Computed values

With DFT (r2SCAN), we obtain for rhombohedral potassium iodate (KIO<sub>3</sub>) [R3c] a vibrational free energy (50 K) of 52 meV/atom, a vibrational free energy (100 K) of 47 meV/atom, a vibrational free energy (200 K) of 29 meV/atom, a vibrational free energy (298 K) of 2 meV/atom, a vibrational free energy (600 K) of -120 meV/atom and a vibrational free energy (1000 K) of -337 meV/atom. Calculations on orthorhombic NaTiF<sub>4</sub> [Pbcn] with r²SCAN+U yield a vibrational free energy (50 K) of 51 meV/atom, a vibrational free energy (100 K) of 48 meV/atom, a vibrational free energy (200 K) of 36 meV/atom, a vibrational free energy (298 K) of 15 meV/atom, a vibrational free energy (600 K) of -89 meV/atom and a vibrational free energy (1000 K) of -285 meV/atom.